Computed values

With DFT-PBEsol, we obtain for cubic SrAg2Y (space group Fm-3m, #225) (fixed SrMg2Y cell) a DOS within ~0.2 eV of EF of 0.896 states/eV per atom, an average band velocity magnitude at EF of 4.773 10⁵ m/s, a ħω_p (directional average) of 4.685 eV and a bulk resistivity × MFP, directional mean of 12.50 10⁻¹⁶ Ω m².
Calculations on cubic HfAuIn (space group F-43m, #216) with DFT-PBEsol yield a formation energy per atom of -0.45 eV atom⁻¹.
Calculations on orthorhombic Zr2TiPt3GeSi2 (space group Imm2, #44) (under +0.75% shear between [010] and [001]) with hybrid DFT (HSE06) yield a calculated direct gap Eg,dir of 1.871 eV.
With DFT (r2SCAN), we obtain for Ti4Ru3Ag (space group Pmmm) (on the lattice of Ti4Ru3Cu) a mean nearest-neighbour distance of 2.623 angstrom and an avg. NN distance at the Ag site (8 neighbors) of 2.690 angstrom.
With MACE-MPA-0 (machine-learned potential), we obtain for orthorhombic MgCd5HfO8 (space group Immm, #71) a formation energy per atom of -1.81 eV atom⁻¹.
Calculations on hexagonal Ti4InC2P (space group P-6m2, #187) with HISS yield a mean atomic volume of 13.5 A^3/atom.
With DFT (r2SCAN), we obtain for triclinic K3ZnF6 (space group P-1, #2) (-1.5% (001) biaxial strain) a ΔE vs. the undeformed cell of 0.621 meV per atom and a mean biaxial stress (tension positive) of -0.476 GPa.
Calculations on hexagonal NaGeAs (space group P63mc, #186) with PET-OMAD-S (machine-learned potential) yield a GH of 21.48 GPa, a Young's modulus (Voigt–Reuss–Hill average) of 53.42 GPa, a stiffness matrix element C11 of 79.53 GPa, a stiffness matrix element C12 of 19.32 GPa, a stiffness matrix element C13 of 18.39 GPa and a stiffness matrix element C33 of 49.11 GPa.
Calculations on YScIn6 (space group P4/mmm) with DFT (LDA) yield a formation energy per atom of -0.40 eV atom⁻¹.
Calculations on Na2InGaTe4 (space group I-4) with PET-OMAD-S (machine-learned potential) yield a stiffness matrix element C44 of 8.05 GPa, a Poisson's ratio νH in the Hill approximation of 0.410, a polycrystalline longitudinal sound velocity of 2.456 km/s, a vt (polycrystal) of 0.961 km/s and a θD from the mean sound velocity of 98.86 K.
Calculations on orthorhombic Cu2In (space group Cmcm, #63) with optB88-vdW yield a formation energy per atom of 0.07 eV atom⁻¹. In experiments on Cu2In (η, P63/mmc), the formation enthalpy is -24 kJ/mol, or -0.0829 eV/atom.
With hybrid DFT (HSE06), we obtain for monoclinic AlBN2 (space group Cm, #8) (under biaxial strain of +1.5% in the (001) plane, other dimensions fixed) a calculated band gap of 4.20 eV.
With SOGGA, we obtain for triclinic Al4SeS5 (space group P1, #1) (remark: doubtful) an electron band mass of 0.47 m₀.
Calculations on rhombohedral CaSc2SnO6 (space group R3, #146) with DFT-PBEsol yield a calculated band gap of 3.57 eV.
With mBEEF, we obtain for TaW3 (space group Immm) (+2% biaxial strain in the (001) plane) a mean atomic volume of 16.2 A^3/atom.
With MACE-MPA-0 (machine-learned potential), we obtain for hexagonal Ti2PtAuIn2 (space group P-6m2, #187) a stiffness matrix element C44 of 20.89 GPa, a Poisson's ratio νH in the Hill approximation of 0.388, a polycrystalline longitudinal sound velocity of 3.654 km/s, a vt (polycrystal) of 1.564 km/s and a θD from the mean sound velocity of 200.4 K.
Calculations on elemental ruthenium (-3% uniaxial strain parallel to [11-20]) with rSCAN yield a DOS within ~0.2 eV of EF of 0.765 states/eV per atom and an average band velocity magnitude at EF of 6.851 10⁵ m/s.
Calculations on trigonal Al3N2P (space group P31m, #157) with PET-OMat-S (machine-learned potential) yield a formation energy per atom of -0.95 eV atom⁻¹.
With DFT-PBEsol, we obtain for orthorhombic NaKTl2Br4 (space group Cmmm, #65) (remark: doubtful) an electron band mass of 0.30 m₀.
Calculations on Mg3Zn3SiO8 (space group C2/m) with SevenNet-l3i5 (machine-learned potential) (remark: without LO-TO splitting) yield a maximum zone-center phonon frequency (no LO-TO splitting) of 621 cm^-1.
With DFT (r2SCAN), we obtain for rhombohedral Pb8S3SeTe4 (space group R-3m, #166) a calculated direct gap Eg,dir of 0.870 eV.
Calculations on hexagonal SrRhP (space group P-6m2, #187) with DFT (r2SCAN) yield a DOS within ~0.2 eV of EF of 0.837 states/eV per atom.
Calculations on orthorhombic Hf3Ni6Zn2Ga (space group Immm, #71) with DFT-PBEsol yield a minimum optical phonon frequency ω_min at the Γ point (imaginary modes negative) of 47.24 cm^-1.
With PBEsol+SOC, we obtain for hexagonal LiIrTe2 (space group P63/mmc, #194) (remark: doubtful: it includes the strain energy of another functional's geometry) a formation energy per atom of -0.34 eV atom⁻¹.
With DFT-PBEsol, we obtain for rhombohedral MgCd2Zn2O5 (space group R3m, #160) (remark: without LO-TO splitting) a maximum zone-center phonon frequency (no LO-TO splitting) of 603 cm^-1.
Calculations on orthorhombic copper germanium sulphide (space group Imm2, #44) (uniaxially strained by +2.4% along [001], zero transverse strain) with DFT (LDA) yield a DOS within ~0.2 eV of EF of 0.093 states/eV per atom, a ΔE vs. the undeformed cell of 3.771 meV per atom and a uniaxial tensile stress (negative in compression) of 2.835 GPa.
Calculations on orthorhombic CaIrCu (space group Imma, #74) with DFT (r2SCAN) yield a mean atomic volume of 17.0 A^3/atom.
With AM05, we obtain for Hf2As2Se (space group P-3m1) (remark: without LO-TO splitting) a maximum zone-center phonon frequency (no LO-TO splitting) of 220 cm^-1.
With DFT (r2SCAN), we obtain for trigonal LaTiTaO6 (space group P-31c, #163) (-0.5% (0001) biaxial strain) a (0001) out-of-plane strain of 0.563 %.
Calculations on tetragonal FeIr3 (space group P4/mmm, #123) with hybrid DFT (HSE06) yield a magnetic moment per atom of 0.00 μ_B/atom.
With DFT-PBEsol, we obtain for rhombohedral Ga4BAs5 (space group R3m, #160) (-1% uniaxial strain parallel to [11-20]) a ΔE vs. the undeformed cell of 0.731 meV per atom and a uniaxial tensile stress (negative in compression) of -1.160 GPa.
With DFT-PBEsol, we obtain for InAl4P5 (space group R3m) (+1% biaxial strain in the (0001) plane) a ΔE vs. the undeformed cell of 2.257 meV per atom and a mean biaxial stress (tension positive) of 1.698 GPa.